* amorphous Ga-Zn oxide (Ga:Zn = 2:1), Zn atom (neighbours O at 1.91, 1.93, 1.99 and 2.05 Å; nearest metal Zn at 2.97 Å; 2.57 Å from the defect) at interstitial H (charge +1; as a hydroxyl; nearest metals Ga at 2.4 Å, Ga at 2.6 Å, Zn at 2.6 Å, Ga at 2.6 Å and Zn at 3.2 Å): HSE06 on r²SCAN geometries (remark: such values missed their lab check; a learned potential made the glass) ⁶⁷Zn quadrupolar coupling constant C_Q 11.0 MHz, EFG asymmetry parameter η 0.22
* amorphous gallium zinc oxide with an atomic Ga:Zn ratio of 1:1, Zn atom (neighbours O at 1.87, 1.89 and 2.02 Å; nearest metal Zn at 2.65 Å; 2.58 Å from the defect) at interstitial H (charge +1; as a hydroxyl; nearest metals Zn at 2.2 Å, Ga at 2.3 Å, Zn at 2.4 Å, Zn at 2.6 Å and Ga at 2.6 Å): LAK on r²SCAN geometries (remark: such values missed their lab check; a learned potential made the glass) ⁶⁷Zn quadrupolar coupling constant C_Q 47.0 MHz, EFG asymmetry parameter η 0.73
* amorphous In-Zn oxide (In:Zn = 1:3), Zn atom (bonded to 4 O at 1.92 to 2.00 Å) (the lower in coupling of 2 such), defect-free, quenched sample 7: LAK on r²SCAN geometries (remark: such values missed their lab check; a learned potential made the glass) ⁶⁷Zn quadrupolar coupling constant C_Q 16.9 MHz
* amorphous indium zinc oxide with an atomic In:Zn ratio of 1:2, Zn atom (bonded to 4 O at 1.94 to 2.00 Å), defect-free, melt-quenched sample 3: r²SCAN with semicore states (remark: such values missed their lab check; a learned potential made the glass) ⁶⁷Zn quadrupolar coupling constant C_Q -7.1 MHz
* amorphous indium zinc oxide with an atomic In:Zn ratio of 2:1, Zn atom (bonded to 4 O at 1.89 to 2.12 Å), defect-free, melt-quenched sample 6: LAK on r²SCAN geometries (remark: such values missed their lab check; a learned potential made the glass) ⁶⁷Zn quadrupolar coupling constant C_Q -30.0 MHz
* amorphous In-Ga-Zn oxide (In:Ga:Zn = 5:1:6), Zn atom (bonded to 4 O; 3.52 Å from the defect) at an O vacancy with one H 2.1 Å away (charge -1; as H on metal; the missing O was bonded to 2 In and 2 Zn; the metals nearest to the vacant site are In at 1.4 Å, Zn at 2.2 Å, Zn at 2.6 Å, Zn at 2.7 Å and In at 2.7 Å): HSE06 on r²SCAN geometries (remark: such values missed their lab check; a learned potential made the glass; the structure isn't a minimum in HSE06; it may ionize in a larger cell; metals trap two of the electrons, and in HSE06 such forms are almost never as stable as charge +1) ⁶⁷Zn quadrupolar coupling constant C_Q 13.3 MHz
* amorphous gallium zinc oxide with an atomic Ga:Zn ratio of 1:2, Zn atom (bonded to 5 O; 3.82 Å from the defect) at an O vacancy holding one H (charge +1; as H on metal; the missing O was bonded to 1 Ga and 3 Zn; nearest metals Ga at 1.8 Å, Zn at 2.3 Å, Zn at 2.4 Å, Zn at 2.5 Å and Zn at 3.6 Å): HSE06 on r²SCAN geometries (remark: such values missed their lab check; a learned potential made the glass) ⁶⁷Zn quadrupolar coupling constant C_Q 17.7 MHz
* amorphous In-Zn oxide (In:Zn = 1:1), Zn atom (bonded to 3 O; to 4 O without the defect; 3.42 Å from the defect) at an O vacancy with one H 3.6 Å away (charge -1; as H on metal; the missing O was bonded to 1 In and 3 Zn; the metals nearest to the vacant site are In at 2.0 Å, Zn at 2.1 Å, In at 2.4 Å, In at 2.6 Å and Zn at 3.1 Å): DFT-r2SCAN (remark: such values missed their lab check; a learned potential made the glass; it may ionize in a larger cell; metals trap two of the electrons, and in HSE06 such forms are almost never as stable as charge +1) ⁶⁷Zn quadrupolar coupling constant C_Q 50.7 MHz, EFG asymmetry parameter η 0.52